First-principles data

Task: estimate the one-shot HSE06 on r2SCAN+rVV10 orbitals and geometries result for the 5-cation-layer unsupported (110) slab of polar Pmn2_1 HfO2 (2 O removed from each face of the 47 Å² slab cell with 2 F added for each one, indexed using cell edges of 3.4, 5.1 and 3.8 Å) (remark: this method missed its lab check; the k-mesh can miss a band edge).
Answer: ionization energy from the bulk VBM averaged over both surfaces 9.41 eV